Calculated properties

diffusion of the pair of substitutional S and a vacancy on Al sites along the Σ3 (112)[1-10] symmetric tilt grain boundary in CsCl-type RhAl
functional: r²SCAN
remark: not checked against measurements
ΔE_seg (reference: same defect in bulk RhAl, negative = segregation favored): -1.18 eV